crystal	symmetry	case	method	ΔE_f [eV]
monoclinic PbSnSSe	P21/m	neutral native Pb interstitial (Pb_{i}), 32-site supercell, all Δμ = 0 relative to the elemental phases	PET-OMat-S (machine-learned potential)	2.12